PET-MAD-S 1.6 (machine-learned potential) run on In2 S1 Se1 (space group No. 31) (remark: doubtful: it relaxed to a cell whose proportions differ from the given one's by over 8%) finished: B_0 = 29 GPa
MACE-MPA-0+D3(BJ) (machine-learned potential) run on In2 N7 Sc4 Y1 (space group No. 8) finished: B_0 = 182 GPa
PET-OMat-S (machine-learned potential) run on Pt1 Si1 V6 (space group No. 200) finished: B_0 = 194 GPa
r2SCAN+D3(BJ) run on wurtzite cadmium sulfide finished: B_0 = 63 GPa [observed: bulk modulus = 62 GPa]
DFT (PBE) run on Al1 Ga1 Hf2 (space group No. 65) finished: B_0 = 111 GPa
SevenNet-l3i5 (machine-learned potential) run on Ge1 Ni2 Si1 (space group No. 26) finished: B_0 = 164 GPa
PBEsol+D3(BJ) run on magnesium sulfide (space group No. 216) finished: B_0 = 63 GPa [observed: MgS (Fm-3m): bulk modulus = 78.9 GPa]
DFT (PBE) run on purple plague (AuAl2) (space group No. 225) finished: B_0 = 105 GPa